First-principles data

Task: estimate the HSE06 on r²SCAN geometries result for an In atom (bonded to 5 O; to 4 O without the defect; 1.99 Å from the defect) at an O vacancy (charge +2; the missing O was bonded to 1 In and 2 Ga; nearest metals Ga at 1.9 Å, In at 2.0 Å, Ga at 2.2 Å, In at 2.9 Å and Ga at 3.6 Å) in a-InGaZnO (In:Ga:Zn = 2:3:1) (remark: such values missed their lab check, which had only other elements; a learned potential made the glass; includes a lasting rearrangement of the glass; the sign means little, as η is near 1).
Answer: ¹¹⁵In quadrupolar coupling constant C_Q 211 MHz

Task: estimate the LAK on r²SCAN geometries result for an In atom (bonded to 6 O; 3.47 Å from the defect) at an O vacancy holding two H (charge +2; as one H on metal and a hydroxyl; the missing O was bonded to 1 In and 2 Ga; nearest metals Ga at 1.8 Å, Ga at 2.0 Å, In at 2.6 Å, In at 3.3 Å and In at 3.3 Å) in amorphous oxide of In and Ga in the atomic ratio 2:1 (remark: such values missed their lab check, which had only other elements; a learned potential made the glass; includes a lasting rearrangement of the glass).
Answer: ¹¹⁵In quadrupolar coupling constant C_Q 265 MHz

Q: What does r²SCAN give for an In atom (bonded to 5 O at 2.06 to 2.29 Å) in a-InGaZnO (In:Ga:Zn = 3:1:1) (defect-free, quenched sample 6) (remark: such values missed their lab check, which had only other elements; a learned potential made the glass)?
A: The ¹¹⁵In quadrupolar coupling constant C_Q is 163 MHz and the EFG tensor asymmetry is 0.79.

Task: estimate the r²SCAN result for an In atom (bonded to 6 O; 3.61 Å from the defect) at two interstitial H from a split H2 (charge 0; as one H on metal and a hydroxyl; the metals nearest to either H are Zn at 1.6 Å, Zn at 2.4 Å, In at 2.5 Å, Zn at 2.6 Å and In at 2.7 Å) in amorphous oxide of In and Zn in the atomic ratio 2:1 (remark: such values missed their lab check, which had only other elements; a learned potential made the glass).
Answer: ¹¹⁵In quadrupolar coupling constant C_Q -192 MHz and EFG tensor asymmetry 0.87

Q: What does HSE06 on r²SCAN geometries give for an In atom (bonded to 5 O; to 6 O without the defect; 2.80 Å from the defect) at an O vacancy holding one H (charge -1; as H on metal; the missing O was bonded to 3 In and 1 Ga; nearest metals In at 1.8 Å, Ga at 1.9 Å, In at 2.4 Å, In at 2.8 Å and In at 3.4 Å) in a-InGaZnO (In:Ga:Zn = 10:1:1) (remark: such values missed their lab check, which had only other elements; a learned potential made the glass; it may ionize in a larger cell; metals trap two of the electrons, and in HSE06 such forms are almost never as stable as charge +1)?
A: The ¹¹⁵In quadrupolar coupling constant C_Q is 324 MHz.

Q: What does LAK on r²SCAN geometries give for an In atom (bonded to 5 O; 2.87 Å from the defect) at interstitial H (charge +1; as a hydroxyl; nearest metals In at 2.6 Å, In at 2.7 Å, In at 2.8 Å, In at 2.9 Å and In at 2.9 Å) in amorphous In2O3 (remark: such values missed their lab check, which had only other elements; a learned potential made the glass)?
A: The ¹¹⁵In quadrupolar coupling constant C_Q is 342 MHz.

Task: estimate the HSE06 on r²SCAN geometries result for an In atom (bonded to 5 O; to 6 O without the defect; 2.16 Å from the defect) at an O vacancy (charge +2; the missing O was bonded to 3 In and 1 Zn; nearest metals Zn at 2.1 Å, In at 2.2 Å, In at 2.4 Å, In at 2.6 Å and In at 3.5 Å) in a-InGaZnO (In:Ga:Zn = 2:1:3) (remark: such values missed their lab check, which had only other elements; a learned potential made the glass; includes a lasting rearrangement of the glass).
Answer: ¹¹⁵In quadrupolar coupling constant C_Q 263 MHz

Q: What does r²SCAN give for an In atom (bonded to 6 O at 2.05 to 2.49 Å) in amorphous In-Ga oxide (In:Ga = 3:1) (defect-free, quenched sample 7) (remark: such values missed their lab check, which had only other elements; a learned potential made the glass)?
A: The ¹¹⁵In quadrupolar coupling constant C_Q is -206 MHz and the EFG tensor asymmetry is 0.88.